Computed values

monoclinic Zr₃TiSn₄O₁₂ (Pm)
functional: MPB, on r2SCAN with the gap of HSE06
minimum pitch between two waveguides at 633 nm: 768 nm

Pb4Zr3TiO12 (Pm)
functional: MPB, on r2SCAN with the gap of HSE06
minimum pitch between two waveguides at 633 nm: 784 nm

Mg4TeS3 (R3m)
functional: MPB, on r2SCAN+rVV10 with the gap of HSE06
minimum pitch between two waveguides at 633 nm: 966 nm

La3Si6N11 (P4bm)
functional: MPB, on r2SCAN with the gap of HSE06
minimum pitch between two waveguides at 633 nm: 890 nm

orthorhombic AlTaO₄ (Pbcn)
functional: MPB, on r2SCAN with the gap of HSE06
minimum pitch between two waveguides at 633 nm: 998 nm